First-principles data

1. Mo2SSe2Te, Br_S in a sheet, 25% Br substitution: DFT-LDA (remark: doubtful) work function 3.92 eV